Simulation summary

Pr2CoSi (R3m) by r2SCAN+rVV10 (remark: 4f moments left out; the magnetic order is undecided) -> largest atomic moment 0.84 μB, magnetisation 0.06 T, size of the spin polarisation at Fermi level 56 %, lead of parallel spins over the best other order 2 meV per magnetic atom